compound  case  theory  remark  quadrupole coupling C_Q of ⁷¹Ga [MHz]  field-gradient asymmetry η
reduced-density amorphous InGaZnO₄ (ρ = 5.53 g cm⁻³)  Ga atom (bonded to 4 O; 3.76 Å from the defect) at an O vacancy (charge 0; the missing O was bonded to 1 Ga and 2 Zn; nearest metals Ga at 1.4 Å, Zn at 1.8 Å, Ga at 2.9 Å, Zn at 3.1 Å and Ga at 3.8 Å)  r²SCAN  such values missed their lab check; a learned potential made the glass  -14.0  0.78